Computed values

In experiments on PbZrO3 (Pbam), the refractive index is 2.2 (at 589 nm, greatest principal value). With HSE06, of the electrons alone, at long wavelengths, we obtain for orthorhombic PbZrO₃ a birefringence of 0.047 and a RI of 2.290.
With r2SCAN, we obtain for Ba1 Na12 [I4/mmm] a calculated band-gap energy of 0.00 eV.
With r2SCAN, we obtain for Al2 Er1 Si2 [P3̄m1] an E_form of -0.40 eV atom⁻¹.
Calculations on Cd in dilute solid solution in Ru3 Ta1 [Pm3̄m] with r2SCAN yield a solution energy of Cd relative to its pure element of 0.72 eV, a solution energy of Cd at the solubility limit of 0.81 eV and a volume change per Cd solute atom of 4.6 Å³.
With r2SCAN, we obtain for the (21-31) surface of Mg2PtCu3 [R-3m] a γ_surf of 1.48 J/m2.
With r²SCAN+U, we obtain for Cu2 Mn1 Ni1 O4 [P2/m] an E_form of -1.26 eV atom⁻¹.
With the study of a defect (r²SCAN, against HSE06's band edges), we obtain for an interstitial P atom in O3 Sn1 Ta1 [C2] a defect formation enthalpy at mid-gap EF under the growth conditions most favourable to the defect of 0.82 eV and a ΔEf of the interstitial (EF at mid-gap, μ of the pure element) of -0.58 eV.
With RPBE, we obtain for the (011) surface of SrMo5O8 [P21/c] a RPBE adsorption energy of H of -0.04 eV.
Calculations on Mo with LDA yield an E_form of 0.00 eV atom⁻¹.
With r2SCAN, we obtain for Ag2 Be1 S4 Sn1 [I4̄2m] an energy cost of the most favourable interchange of two atoms of different species of 0.84 eV.
Calculations on Ca1 F6 Sn1 [R3̄] with r²SCAN+rVV10 yield a calculated band-gap energy of 6.57 eV.
Calculations on Ag16 Al8 B8 O1 S31 [P1] with B3LYP yield a volume of 19.4 Å^3/atom.
Calculations on a (111̄) slab of Ge2 O48 Si21 Tc1 [P1] with r2SCAN yield a γ_surf of 1.26 J/m2.
Calculations on Br1 Cl2 Cs1 Hg1 [P4/mmm] with r²SCAN+rVV10 yield an E_form of -1.38 eV atom⁻¹.
With r²SCAN+rVV10, we obtain for a (011̄8) slab of Hg2 Se1 Te1 [R3m] a γ_surf of 0.27 J/m2.
Calculations on Ga1 Ge1 Se1 [R3̄m] with r²SCAN+rVV10 yield an E_form of -0.44 eV atom⁻¹.